We ran r²SCAN+rVV10 on 71SnO₂·29In₂O₃ glass (remark: a learned potential made the glass) and found that its mass density (ρ) is 6.721 g/cm3, its Young's modulus is 123.992 GPa, its average coordination number of the cations is 5.879, its bond length averaged over all bonds is 2.114 Å and its formation energy per atom is -1.773 eV/atom.
We ran a learned potential on 45.1La₂O₃-31.9Al₂O₃-23SiO₂ glass (mol%) and found that its mass density (ρ) is 4.782 g/cm3, its atomic density is 67.581 atoms/nm³ and its average coordination number of the cations is 5.586.
We ran r²SCAN+rVV10 on amorphous Si91Al9 oxynitride with 84% N (remark: a learned potential made the glass) and found that its mass density (ρ) is 2.960 g/cm3, its Young's modulus is 219.750 GPa, its average coordination number of the cations is 4.047, its bond length averaged over all bonds is 1.744 Å and its formation energy per atom is -1.339 eV/atom.
When Ge₄₀Te₂₇S₃₃ glass is calculated with r²SCAN+rVV10 (remark: a learned potential made the glass), the mass density (ρ) is 4.28 g/cm3.